{"formula": "CuPt-ordered GaAs₀.₅P₀.₅", "case": "As_Ga center, 3a (0, 0, 0), allowed μ_i giving the lowest defect ΔH_f", "xc": "r2SCAN with HSE06 band edges", "formation energy with Fermi level in mid gap [eV]": 1.86}
{"formula": "BaY2O4", "sg": "Pnma", "case": "Ho on Y's site, site 4c at 0.08 0.25 0.89, in the growth that favours it most", "xc": "r2SCAN with HSE06 band edges", "formation energy with Fermi level in mid gap [eV]": 0.09}